First-principles data

We ran LAK ΔSCF on r2SCAN geometries on an In atom (with a share of the trapped electrons; neighbours O at 2.16, 2.16, 2.20 and 2.29 Å; nearest metal Ga at 2.91 Å; 1.46 Å from the defect) at an O vacancy (charge 0; the missing O was bonded to 2 In and 1 Ga; nearest metals In at 1.5 Å, In at 1.8 Å, Ga at 2.2 Å, In at 3.6 Å and Ga at 3.7 Å) in amorphous In-Ga-Zn oxide (In:Ga:Zn = 3:2:1) (remark: not checked against measurements; a learned potential made the glass; the structure isn't a minimum in HSE06) and found that its In 3d core-level binding energy shift relative to the In average in the defect-free film is -0.31 eV.
When an In atom (neighbours O at 2.10, 2.14, 2.18, 2.27, 2.32 and 2.39 Å; nearest metal In at 3.15 Å; 2.4 Å from the defect) at interstitial H (charge +1; as a hydroxyl; nearest metals In at 2.4 Å, In at 2.7 Å, In at 2.8 Å, In at 2.9 Å and In at 3.7 Å) in amorphous In₂O₃ (a-In₂O₃) is calculated with r2SCAN ΔSCF (remark: not checked against measurements; a learned potential made the glass; without the cell's charged background, about 0.2 eV higher per unit of positive charge), the In 3d core-level binding energy shift relative to the In average in the defect-free film is 0.62 eV.